{"compound": "antiperovskite Sr3SnO", "method": "r2SCAN meta-GGA", "remark": "doubtful: the gap is so narrow that the bands may be crossed or inverted", "calculated energy band gap [eV]": 0.05}
{"compound": "tetragonal Sr2ScO3Cl", "space_group": "#129", "system": "-1.5% strain applied along the [110] axis", "method": "HSE06 hybrid DFT", "calculated energy band gap [eV]": 5.46}